Calculated properties

clean W(110) surface, Cl atom (in Cl2MoO; bonded to Mo, and to 2 W of the surface) of the adsorbed product of the step MoO2Cl2 → MoOCl2* + O*, surface concentration Γ = 0.88 nm⁻² by r2SCAN ΔSCF on r2SCAN+rVV10 geometries (remark: not checked against measurements; the product may have lower forms) → ΔE<sub>B</sub>(Cl 2p3/2) relative to Mo-bonded Cl in MoO<sub>2</sub>Cl<sub>2</sub> gas with the surface's pre-adsorption work function added -2.66 eV, initial-state component of the Cl 2p3/2 binding energy shift with respect to Cl bound to Mo in gaseous MoO<sub>2</sub>Cl<sub>2</sub>, vacuum-referenced by adding the adsorbate-free surface's work function 0.31 eV, Cl 2p3/2 core-level shift minus its initial-state part, both relative to Cl bonded to Mo in gas-phase MoO<sub>2</sub>Cl<sub>2</sub> and with the adsorbate-free surface work function added -2.97 eV
gas-phase reaction BiCl2(NEtMe) → BiCl2 + NEtMe by a collision-limit estimate on PBE0-D3(BJ) (remark: not checked against measurements) → log₁₀ of the upper-bound high-pressure-limit rate coefficient in s⁻¹ at 200 °C 0.0, log₁₀ of the upper-bound high-pressure-limit rate coefficient in s⁻¹ at 300 °C 3.4, log₁₀ of the upper-bound high-pressure-limit rate coefficient in s⁻¹ at 400 °C 5.8